Calculated properties

When ZnLuAg in No. 189 is calculated with HSE, the calculated VBM–CBM gap is 0.00 eV.